DFT results

| Crystal | Symmetry | System | Theory | Remark | Result |
|---|---|---|---|---|---|
| cleavage of AlCl3* into AlCl2* and Cl* on the (110) face of Al/Ni-terminated NiAl predosed with 3.0 Me-amd per square nanometre | - | 1.64 nm² cell, Me-amd: N,N'-dimethylacetamidinate | harmonic transition-state theory on optB88-vdW//rev-vdW-DF2 | the same calculation in rev-vdW-DF2 missed its lab check on clean surfaces' barriers; may be too fast, as any rise to the separated fragments isn't counted | log10 k_f(200 °C) in s⁻¹ 10.5; log10 k_f(300 °C) in s⁻¹ 10.9; log10 k_f(400 °C) in s⁻¹ 11.1 |
| ferroelectric orthorhombic hafnia | - | (Al_Hf + Ti_Hf) complex, most stable geometry for each charge state | HSE | the pair may not be bound; the supercell may bias an open shell's anisotropy; not checked against measurements | ∂E^f/∂ε_biax, (001) plane, tensile ε > 0, q = -2, E_F = VBM -25 meV/%; strain coefficient of the formation energy for uniaxial stress along [100], tension positive, charge state q = -2, E_F = VBM -23 meV/% |
| reaction AlH2(iPr-amd)* → AlH(iPr-amd)* + H* on Al/Cu-terminated η2-CuAl(001) (axes b < c < a) | - | iPr-amd: N,N'-diisopropylacetamidinate | r2SCAN+rVV10//rev-vdW-DF2 | the same calculation in rev-vdW-DF2 missed its lab check | barrier height from the adsorbed reactant to the transition state 1.12 eV; transition-state energy relative to the gas-phase reactant -1.39 eV |
| Pd(111)/Pca2_1-ZrO2(111)/Pd(111) junction in short circuit | - | t_FE = 6 cation layers, Pd (fcc) strained to the FE, abrupt interfaces, single domain, P referenced to Fm-3m fluorite | r2SCAN+rVV10 | this method missed its lab check; includes any change in the interface's bonding | electron barrier change ΔΦ_n upon polarization switching (away from the electrode minus toward it) 0.15 eV; effective screening length of the metal–ferroelectric interface 0.023 Å |
| ZnF2 (110) | - | reaction Zn(OH)2* → Zn vacancy + Zn(OH)2(g) at a top Zn atom (originally bonded to 5 F), surface area of 1.65 nm² per cell | r2SCAN+rVV10 | not checked against measurements | ΔE_des of the etch product 4.46 eV |
| a-In–Ga–Zn–O with cation ratio In:Ga:Zn = 4:2:3 | - | O atom (neighbours Zn at 1.96 Å (which has 4 O), In at 2.02 Å (5 O), In at 2.08 Å (5 O)), no defects, quench #5, broadening = 1 eV, energy calibrated to expt. ZnO peak | LAK with a full core hole on r2SCAN geometries | such values missed their lab check; a learned potential made the glass | leading-edge position of the O K-edge XAS at σ_abs = 0.25 Mb 530.84 eV; center of gravity of the O K-edge absorption from 528 to 548 eV 538.46 eV; X-ray absorption peak energy E_p (O K edge, 1st of 4 peaks) 532.7 eV; O K-edge NEXAFS peak energy (2nd peak out of 4) 534.8 eV; O K-edge XANES peak position (peak 3 of 4) 537.4 eV; O K-edge XAS peak position (4th of 4 peaks) 540.5 eV |
| hexagonal lanthana | P-3m1 | N_O defect, total spin moment of 1 μB in the +2 charge state and 0 μB in the +1 charge state | HSE | one charge is never the lowest (negative U) | total mass-weighted distortion ΔQ (+2/+1) 3.70 amu^½ Å; largest shift in atomic position between the relaxed +2 and +1 charge states 0.29 Å |
| In3AlAs4 | P-43m | Sr on Al's site, an ordered alloy, with the pure elements as reservoirs | rev-vdW-DF2 with HSE06 band edges | not converged with the cell's size; not checked against measurements | defect formation energy E^f for a mid-gap Fermi level 0.95 eV; favoured charge state with the Fermi energy at the middle of the band gap -1 e |